r²SCAN+rVV10 gives a free-standing (001) film of 6 cation layers cut from tetragonal (P42/nmc) Hf0.5Zr0.5O2 (indexed on a 3.6 × 3.6 × 5.2 Å cell, Hf and Zr in alternate planes, with 1 × (3 O replaced by 2 N) on each face per 26 Å² cell) (remark: not checked against measurements; the film left that phase as it relaxed, and what it became depends on the search) an average bond length in cation layer 1 from the surface (averaged over both surfaces) of 2.078 angstrom, an average bond length in cation layer 2 from the surface (averaged over both surfaces) of 2.133 angstrom and an average bond length in cation layer 3 from the surface (averaged over both surfaces) of 2.140 angstrom.

r²SCAN+rVV10 gives a freestanding (110)-oriented rutile TiO$_{2}$ (P42/mnm) film 2 cation layers thick (no adsorbates) (remark: not checked against measurements) an average bond length in cation layer 1 from the surface (averaged over both surfaces) of 1.913 angstrom.

r²SCAN+rVV10 predicts that a free-standing (100) slab of antipolar orthorhombic (Pbca) HfO$_{2}$ with 6 cation layers (indices for (a, b, c) = (10.0, 5.2, 5.0) Å, 2 HCl(ads) per 26 Å² on each side) (remark: not checked against measurements) has an average bond length in cation layer 1 from the surface (averaged over both surfaces) of 2.204 angstrom, an average bond length in cation layer 2 from the surface (averaged over both surfaces) of 2.130 angstrom and an average bond length in cation layer 3 from the surface (averaged over both surfaces) of 2.132 angstrom.

r²SCAN+rVV10 predicts that a wurtzite ZnO (10$\bar{1}$0) slab model (space group P63mc, 6 cation layers, no substrate) (2×1 lateral supercell (A = 34 Å²), top and bottom surfaces each carrying 2 H$_{2}$O) (remark: not checked against measurements) has an average bond length in cation layer 1 from the surface (averaged over both surfaces) of 1.973 angstrom, an average bond length in cation layer 2 from the surface (averaged over both surfaces) of 1.970 angstrom and an average bond length in cation layer 3 from the surface (averaged over both surfaces) of 1.970 angstrom.

r²SCAN+rVV10 predicts that a free-standing rock-salt (Fm-3m) AlN(100) slab with 8 cation layers (no adsorbates) (remark: not checked against measurements) has an average bond length in cation layer 1 from the surface (averaged over both surfaces) of 2.011 angstrom, an average bond length in cation layer 2 from the surface (averaged over both surfaces) of 2.021 angstrom, an average bond length in cation layer 3 from the surface (averaged over both surfaces) of 2.014 angstrom and an average bond length in cation layer 4 from the surface (averaged over both surfaces) of 2.015 angstrom.

r²SCAN+rVV10 gives a free-standing (100) film of 6 cation layers cut from polar orthorhombic (Pca21) ZrO2 (polar axis c, with 1 NH3 taken up on each face per 26 Å² cell) (remark: not checked against measurements) an average bond length in cation layer 1 from the surface (averaged over both surfaces) of 2.133 angstrom, an average bond length in cation layer 2 from the surface (averaged over both surfaces) of 2.140 angstrom and an average bond length in cation layer 3 from the surface (averaged over both surfaces) of 2.145 angstrom.

r²SCAN+rVV10 predicts that a freestanding (101)-oriented rutile SnO$_{2}$ (P42/mnm) film 6 cation layers thick (peroxo groups on both surfaces from 1 additional O per 27 Å² on each) (remark: not checked against measurements) has an average bond length in cation layer 1 from the surface (averaged over both surfaces) of 2.043 angstrom, an average bond length in cation layer 2 from the surface (averaged over both surfaces) of 2.060 angstrom and an average bond length in cation layer 3 from the surface (averaged over both surfaces) of 2.061 angstrom.

r²SCAN+rVV10 predicts that a freestanding (001)-oriented rutile GeO$_{2}$ (P42/mnm) film 3 cation layers thick (adsorbate-free, no symmetry breaking allowed) (remark: not checked against measurements; keeps its phase only while its symmetry is held) has an average bond length in cation layer 1 from the surface (averaged over both surfaces) of 1.801 angstrom and an average bond length in cation layer 2 from the surface (averaged over both surfaces) of 1.940 angstrom.

r²SCAN+rVV10 gives a free-standing (100) film of 6 cation layers cut from β (C2/m) Ga2O3 (indexed on a 12.2 × 3.0 × 5.8 Å cell, 2×1 cell, with 1 H2O taken up on each face per 35 Å² cell) (remark: not checked against measurements) an average bond length in cation layer 1 from the surface (averaged over both surfaces) of 1.932 angstrom, an average bond length in cation layer 2 from the surface (averaged over both surfaces) of 1.929 angstrom and an average bond length in cation layer 3 from the surface (averaged over both surfaces) of 1.931 angstrom.

r²SCAN+rVV10 predicts that a free-standing rock-salt (Fm-3m) MgO(100) slab with 8 cation layers (2×2 lateral supercell (A = 35 Å²), top and bottom surfaces each carrying 1 H$_{2}$O) (remark: not checked against measurements) has an average bond length in cation layer 1 from the surface (averaged over both surfaces) of 2.096 angstrom, an average bond length in cation layer 2 from the surface (averaged over both surfaces) of 2.097 angstrom, an average bond length in cation layer 3 from the surface (averaged over both surfaces) of 2.093 angstrom and an average bond length in cation layer 4 from the surface (averaged over both surfaces) of 2.094 angstrom.